DFT results

crystal & symmetry & system & theory & remark & result \\
\hline
substitutional fluorine impurity (F_O) in amorphous InGaZnO$_4$ prepared by melt quenching at 270 K/ps & - & O site, defect-free cell: d(O–Ga) = 1.87 Å, d(O–Zn) = 2.03, 2.05 Å, d(O–In) = 2.26 Å & HSE06 (relaxed in HSE06) & a learned potential made the glass; not checked against measurements; one site in one model; includes a lasting rearrangement of the glass & reaction energy of filling the O vacancy (negative if favourable) (from ½F2, charge 0 when empty and +1 when filled, Fermi level at the conduction band minimum) -4.41 eV; reaction energy of filling the O vacancy (negative if favourable) (from ½F2, charge +2 when empty and +1 when filled, Fermi level at the conduction band minimum) -3.96 eV \\
first transition state in the wet etching of SiO$_2$ by F⁻(aq), modeled as Si-O bond breaking in the Si(OH)$_3$-OSi(OH)$_3$ cluster & - & 4 further explicit waters, etchant at 1 mol/L, associative path; at this point: Si-F forms & B3LYP-D4/C-PCM & - & Si-O distance (bond to the leaving group) 1.631 Å; magnitude of the imaginary frequency 168 cm-1; Si-F distance (forming bond) 2.156 Å; angle between the forming bond and the bond to the leaving group 84 degrees \\
Ti(NH$_2$)Br$_2$(a) → Ti(NH)Br$_2$(a) + H(a) on TiN(100)-N/Ti & - & - & harmonic transition-state theory on RPBE//rev-vdW-DF2 & - & log10 of the forward rate constant in s⁻¹ (200 °C) 3.2; log10 of the forward rate constant in s⁻¹ (300 °C) 4.8; log10 of the forward rate constant in s⁻¹ (400 °C) 6.0; log10 of the backward rate constant in s⁻¹ (300 °C, per site at unit coverages) 6.2 \\
decomposition SiFI* → SiI* + F* over Si-terminated IrSi(011), indexed with b < a < c & - & - & harmonic transition-state theory on optB88-vdW//rev-vdW-DF2 & the same calculation in rev-vdW-DF2 missed its lab check on barriers; an adsorbate has partly split & log10 of the backward rate constant in s⁻¹ (300 °C, per site at unit coverages) 8.4 \\
transition state of the gas-phase abstraction Ru(CH2CHCHCH2)(PhEt) + OH → Ru(cyclo[C(CH2CH2)CHCHCHCHCH])(CH2CHCHCH2) + H2O & - & doublet path; PhEt: ethylbenzene & ωB97X-D3(BJ) & - & C-H distance (breaking bond) 1.23 Å; C-H Mayer bond order (breaking bond) 0.66; O-H distance (forming bond) 1.29 Å; O-H Mayer bond order (forming bond) 0.41 \\
2H-WS$_2$ & P6$_3$/mmc & substitutional Ag on the W site (Ag$_\text{W}$) & r2SCAN+rVV10 & this charge state isn't settled & distance from the Ag atom to its nearest neighbour, S (charge +1) 2.39 Å; displacement of the Ag atom from the lattice site (charge +1) 0.36 Å \\
SiH$_2$OC(CH$_3$)(CHC(CH$_3$)(O)) on Co(0001) & - & - & rev-vdW-DF2 & this method missed its lab check & formation energy (against CH4(g), H2O(g), SiH4(g) and H2(g)) 2.44 eV \\
M-phase (P21/c) Hf$_{0.5}$Zr$_{0.5}$O$_2$ (001) film with 6 layers of metal ions and vacuum on both sides & - & alternate-plane Hf/Zr ordering, ε$_{biaxial}$ = +1.5%, bare surfaces & HSE06 on r2SCAN+rVV10 geometries & not checked against measurements; the k-mesh can miss a band edge & electron affinity (from the bulk band edge, face with the higher vacuum level) 2.94 eV; electron affinity (from the bulk band edge, face with the lower vacuum level) 2.87 eV \\
HCl on C/Mo(110) at an C precoverage of 5.3 atoms/nm² & - & 1.12 nm² of surface per periodic cell & rev-vdW-DF2 & an adsorbed state may be short-lived; the layer has a lower arrangement that the search missed & shortest bond from adsorbate Cl to surface Mo 2.73 Å; Cl-H bond length within the adsorbate 1.31 Å \\
hydrogenated amorphous silicon, with 10% H (modelled as H12Si108) & - & reaction Si-H + HF → Si-F + H2 of one molecule with one Si-H bond, at one 1.49 Å bond picked for a low transition state, with the attacked Si bonded to H at 1.49, H at 1.49, Si at 2.30 and Si at 2.30 Å, and the leaving H to Si at 1.49 Å, the 1st of 2 such, in the product & r2SCAN+rVV10 & a learned potential made the glass & distance from the attacked Si to the molecule's F 1.63 Å \\
bridged organosilica glass (SiCOH) with 25% CH$_2$ and 75% O bridges (simulated as Si$_{32}$C$_{16}$O$_{48}$H$_{32}$) & - & reaction Si-O + HCl → Si-Cl + H-O of one molecule with one Si-O bond, at one 1.63 Å bond picked for a low transition state, with the attacked Si bonded to 2 O and 2 C, and the leaving O to 2 Si at an angle of 134° to the bond, before the molecule comes & r2SCAN+rVV10 & the glass is a bond-switching model & Bader charge of the attacked Si 3.03 e; Bader charge of the leaving O -1.65 e \\
w-AlN & - & N interstitial (N$_\text{i}$), charge -2, spin 1/2, about Cs symmetry, nucleus: Al with 5 N at 1.92 to 2.06 Å, 1.97 Å from the atom with the most spin & HSE06 & this charge is never the stable one; the isotropic part lacks core polarization & principal ²⁷Al hyperfine value (smallest in size) 1.65 MHz; principal ²⁷Al hyperfine value (middle in size) 2.06 MHz; principal ²⁷Al hyperfine value (largest in size) 16.7 MHz \\
ionizing collision of an electron with a free MnO$_3$Cl molecule producing MnO$_2$Cl + O⁺ + 2e & - & - & CCSD(T)//ωB97X-D3(BJ) & not checked against measurements; some of this molecule's thresholds have a large triples correction; a ground state's spin is unsure; spin-contaminated & thermochemical threshold energy at 0 K 17.25 eV \\
H/Ge(001)-(2×1), H-covered everywhere but the reaction site & - & reaction SiH2Cl2(g) → SiH2Cl* + Cl* (dissociative adsorption) at the two atoms of one dimer (bare Ge and bare Ge), cell cross-section 2.56 nm² parallel to the surface & transition-state theory on rev-vdW-DF2//r2SCAN+rVV10 & r2SCAN+rVV10 missed its lab check on barriers & log10 of the rate of crossing the barrier in s⁻¹ (from the gas at 1 Torr, per free site, 300 °C) 0.1; log10 of the rate of crossing the barrier in s⁻¹ (from the gas at 1 Torr, per free site, 400 °C) 0.3; log10 of the rate of crossing the barrier in s⁻¹ (from the gas at 1 Torr, per free site, 500 °C) 0.5; log10 of the rate constant of crossing the barrier in s⁻¹ (from the adsorbed state, 300 °C) 7.8; log10 of the rate constant of crossing the barrier in s⁻¹ (from the adsorbed state, 400 °C) 8.3; log10 of the rate constant of crossing the barrier in s⁻¹ (from the adsorbed state, 500 °C) 8.8 \\
OH-terminated amorphous TiO$_2$ (4.1 OH nm⁻²) & - & full inhibitor layer of acetic acid (bound by AcOH + OH* → C2H3O2* + H2O), lateral cell area 1.46 nm², 4.1 molecules per square nanometre & HSE06-D3(BJ)//r2SCAN+rVV10 & r2SCAN+rVV10 missed its lab check on layers' densities and losses; one patch of a glass that a learned potential made & mean reaction energy per molecule -0.22 eV; reaction energy of putting back the most weakly held molecule -0.25 eV \\
initial complex of IrCl3 with Si2H6 on the gas-phase ligand-exchange pathway to IrHCl2 + SiH3SiH2Cl & - & triplet state & ωB97M-V//ωB97X-D3(BJ) & not checked against measurements; strong spin-orbit coupling is left out & enthalpy at 298 K relative to the separated reactants -124.6 kJ/mol \\
α-quartz SiO2 & P3221 & C on Si's site next to Ge on Si's site, charge 0, C1 symmetry, local vibrational mode: the 2nd highest of 5, in a phonon gap & PBEsol at r2SCAN's lattice & its lab check passed, but had no case like this & harmonic wavenumber 992 cm-1 \\
the reaction SiCl3OC(CH3)(CHC(CH3)(O))* → acac* + SiCl3* on Si-terminated NiSi2(111) & - & acac: acetylacetonate & harmonic transition-state theory on RPBE//rev-vdW-DF2 & only an estimate, as no saddle converged & log10 of the backward rate constant in s⁻¹ (300 °C, per site at unit coverages) -4.4; log10 of the reaction probability per collision from the gas (300 °C) -18.0 \\
the reaction HF* → F* + H* on Si/Ti-terminated Ti5Si3(0001) & - & - & RPBE//rev-vdW-DF2 & the program warned about an electronic state & activation barrier from the adsorbed reactant 0.05 eV; energy of the transition state relative to the gas-phase reactant -0.21 eV \\
loss of one I atom from adsorbed AlHI$_2$ to the Cu(111) surface, leaving AlHI* and I* & - & - & rev-vdW-DF2 & - & Al-I distance in the transition state (breaking bond) 3.74 Å; magnitude of the transition state's imaginary frequency (rigid slab) 40 cm-1; net Bader charge on the adsorbate in the transition state 0.28 e; zero-point correction to the forward barrier -0.01 eV \\
a free-standing (011) film of 8 cation layers cut from polar orthorhombic (Pca21) ZrO2 & - & polar axis c, at +3% biaxial strain, with 1 × (OH⁻ added on the positive face and H⁺ added on the negative face) per 40 Å² cell & r2SCAN+rVV10 & not checked against measurements & spacing between cation layers 7 and 8 (counted from the polarization's positive face) 1.512 Å \\
Rh(111) (clean surface) & - & Ru atom (in C5H5Ru; bonded to 5 C, and to 3 Rh of the surface) of the adsorbed product of the step RuCp2 → Ru(C5H5)* + C5H5*, areal coverage of 1.01 per square nanometer & r2SCAN+rVV10 & the product may have lower forms & shortest bond length Ru-C 2.23 Å; longest bond length Ru-C 2.24 Å; shortest bond length Ru-Rh (to the surface) 2.44 Å; longest bond length Ru-Rh (to the surface) 2.46 Å; height above the adsorbate-free surface's top heavy atom 1.8 Å \\
ferroelectric orthorhombic HfO$_2$ & - & H–F defect pair (H$_\text{i}$–F$_\text{O}$), C1-symmetric defect at the 3-fold O site, q = 0 & RPBE at r2SCAN's lattice & - & bond length H-Hf (the shortest at the defect) 1.953 Å; bond length F-H (at the defect) 2.022 Å \\
reaction Ti(N(CH3)2)2(C2H5)Cl* + H* → Ti(N(CH3)2)2Cl* + C2H6* on Al-terminated γ-TiAl(110) & - & - & optB88-vdW//rev-vdW-DF2 & this method puts whole depositions too far uphill & reaction energy (each species adsorbed separately) -0.25 eV \\